DFT results

Co8CuIrAl10 in P2/m
functional: SevenNet-l3i5 (machine-learned potential)
formation enthalpy: -0.63 eV/atom

Ga4Bi3SbS8 in R-3m
functional: PET-OMat-S (machine-learned potential)
formation enthalpy: -0.30 eV/atom

ZrRh5In4 in P4/mmm
functional: r²SCAN
formation enthalpy: -0.61 eV/atom

SrRuNiO6 in P312
functional: r²SCAN
formation enthalpy: -1.48 eV/atom

BaCoNiP2 in I-4m2
functional: HSE
remark: doubtful: it includes the strain energy of another functional's geometry
formation enthalpy: -0.67 eV/atom

osmium silicide (OsSi2) in #64
functional: HSE
remark: doubtful: it includes the strain energy of another functional's geometry
formation enthalpy: -0.58 eV/atom
expt.: formation enthalpy = -114.7 kJ/mol

Y3PtIn3Sn2 in P-62m
functional: GGA-PBEsol
formation enthalpy: -0.75 eV/atom

BaMn2Bi2 intermetallic in #11
functional: GGA-PBEsol
remark: not the ground state
formation enthalpy: -0.04 eV/atom

Bi3 Sb1 Y4 in #13
functional: HSE
formation enthalpy: -1.22 eV/atom

Ag1 B1 Se2 in #2
functional: PBEsol+D3(BJ)
remark: doubtful: it includes the strain energy of another functional's geometry
formation enthalpy: 0.13 eV/atom

Ca3Pd2Au intermetallic in #123
functional: PET-MAD-S 1.6 (machine-learned potential)
formation enthalpy: -0.73 eV/atom

CuCd2GaTe3S in Cm
functional: GGA-PBEsol
formation enthalpy: -0.34 eV/atom